Computed values

With r2SCAN+rVV10, we obtain for a free-standing (001) film of 6 cation layers cut from monoclinic (P21/c) HfO2 (2×1 cell, bare, doped with 2 N for O and 1 O vacancy per 53 Å² cell, dopants in the second cation layer) (remark: not checked against measurements; the k-mesh can miss a band edge) an ionisation energy (face near the dopants) of 6.99 eV, an ionisation energy (far face) of 7.18 eV, an electron affinity (face near the dopants) of 3.58 eV, an electron affinity (far face) of 3.77 eV and a theoretical band gap (counting any surface states) of 3.41 eV. With one-shot HSE06 on r2SCAN+rVV10 orbitals and geometries, we obtain for a free-standing Hf0.5Zr0.5O2 slab (parent phase: non-polar orthorhombic Pbcn, orientation: (111), cation layers: 4) (orientation given in the axes of a 4.9 × 5.7 × 5.2 Å cell, Hf planes alternating with Zr planes, both faces clean) (remark: this method missed its lab check; it may have no barrier to the lower form; only metastable; the k-mesh can miss a band edge) an ionisation energy (from the bulk band edge, face with the higher vacuum level) of 8.53 eV and an ionisation energy (from the bulk band edge, face with the lower vacuum level) of 8.40 eV.